Calculated properties

InAs0.4375P0.5625/In0.625Ga0.375As on AlP0.3125Sb0.6875(001) / HSE06+SOC / barrier height for electrons going from InAs$_{0.4375}$P$_{0.5625}$ to In$_{0.625}$Ga$_{0.375}$As -0.189 eV / barrier height for holes going from InAs$_{0.4375}$P$_{0.5625}$ to In$_{0.625}$Ga$_{0.375}$As -0.211 eV / calculated energy gap of InAs$_{0.4375}$P$_{0.5625}$ 0.885 eV / calculated energy gap of In$_{0.625}$Ga$_{0.375}$As 0.485 eV
Ti3Ru on amorphous Al2O3 / r2SCAN (remark: a learned potential made the glass; this method failed a lab check: effective work function on HfO₂) / metal gate effective work function 3.671 eV